Formula & Space group & System & Functional & Remark & Result & measured \\
\hline
RbCu$_{2}$VS$_{4}$ & Ama2 & - & r2SCAN+rVV10+SOC & - & heat of formation -1.0 eV atom⁻¹ & - \\
alpha-quartz GeO$_{2}$ & P3$_{1}$21 & +0.8% uniaxial strain along [1-100] & DFT (PBEsol) & - & elastic strain energy 0.121 meV atom⁻¹; tension-positive uniaxial stress 0.357 GPa & - \\
hexagonal Na$_{3}$Sb & P6$_{3}$/mmc & at 8 GPa & GW (G0W0@HSE06) & - & calculated minimum vertical band gap 2.276 eV & Na3Sb (hexagonal, P63/mmc): band gap = 1.1 eV (n-type photocathode) \\
TiCu$_{2}$ & Fd-3m & - & DFT (PBEsol) & - & total magnetic moment per atom 0.6 μB/atom & - \\
Ni$_{3}$Pd & Fmmm & - & DFT (r2SCAN) & - & a-axis lattice constant 5.107 angstrom; cell length b 5.113 angstrom; cell parameter along the c axis 7.196 angstrom; ρ$_{calc}$ 9.986 g cm⁻³; mean NN distance 2.550 angstrom; average nearest-neighbor distance around Ni (CN = 12) 2.551 angstrom & - \\
ordered AlP$_{0.2}$As$_{0.2}$Sb$_{0.6}$ & R3m & - & DFT (PBEsol) & - & V/N 26 Å³ per atom & - \\
rock-salt NbC & Fm-3m & -1% biaxial strain in the (110) plane & DFT (PBEsol) & - & DOS within ~0.2 eV of E$_{F}$ 0.354 states/eV per atom; ⟨v$_{F}$⟩ 8.214 10⁵ m/s; isotropically averaged Drude plasma energy 7.640 eV; product of resistivity and electron mean free path, averaged over directions 7.040 10⁻¹⁶ Ω m²; elastic strain energy 4.389 meV atom⁻¹; mean in-plane stress (negative in compression) -6.607 GPa & - \\
CsK3Au2Bi2 & Pm & - & SevenNet-l3i5 (machine-learned potential) & doubtful: it relaxed to a cell whose proportions differ from the given one's by over 8% & Debye temperature Θ$_{D}$ from the average sound velocity 83.85 K & - \\
ordered Ga$_{0.75}$Al$_{0.25}$P$_{0.25}$As$_{0.75}$ & Amm2 & +1.5% biaxial strain in the (001) plane, other dimensions held & DFT (PBEsol) & - & elastic strain energy 5.006 meV atom⁻¹; mean in-plane stress (negative in compression) 2.346 GPa & - \\
WAlS$_{4}$ & Cmmm & +3.6% shear strain between [100] and [001] & DFT (r2SCAN) & - & lowest zone-center optical phonon frequency (negative if imaginary) -157.2 1/cm & - \\
ordered Hg$_{0.5}$Cd$_{0.5}$Se$_{0.75}$Te$_{0.25}$ & Pm & - & SevenNet-l3i5 (machine-learned potential) & - & Voigt–Reuss–Hill shear modulus 11.20 GPa; E$_{VRH}$ 30.70 GPa; ν$_{VRH}$ 0.370; longitudinal acoustic velocity (polycrystalline average) 2.906 km s⁻¹; polycrystalline shear wave velocity 1.319 km s⁻¹; Debye temperature Θ$_{D}$ from the average sound velocity 139.5 K & - \\
AlGaSe$_{5}$ & I-4 & at 2 GPa & r2SCAN+D3(BJ)-ATM & without LO-TO splitting & top zone-centre optical mode 393 1/cm & - \\